Simulation summary

SrTa2O6 [C2/m], (10-1) surface, ending in O over O and Ta, from the bulk band edges by HSE06 => ionization potential 8.11 eV
C₂₄H₂₈Nd₂O₂₆ (110) [P1̄], top layer O (out of 4 O), then 3 H (out of CH₄O), CHO (out of CH₄O), 3 O (out of 4 O) and H, from the bulk band edges by r2SCAN+rVV10 (remark: 4f levels left out) => ionization potential 5.27 eV
Ca₃SnS₄ (calcium tin sulfide) [P4/mmm], (111) facet, top layer a half layer of SnS, then CaS, from the bulk band edges by HSE06 => ionization potential 3.48 eV
LiLa₄NiO₈ (lithium lanthanum nickel oxide) [Cmmm], (131) facet, top layer a half layer of O, then 2 La, from the bulk band edges by r2SCAN+U => ionization potential 5.57 eV